Simulation summary

Zr-Nb-Al compound ZrNbAl₆ in #12
functional: GGA-PBEsol
remark: without LO-TO splitting
highest optical phonon frequency at Γ: 346 cm⁻¹

ordered In₀.₇₅Al₀.₂₅P in #121
functional: GGA-PBEsol
remark: without LO-TO splitting
highest optical phonon frequency at Γ: 414 cm⁻¹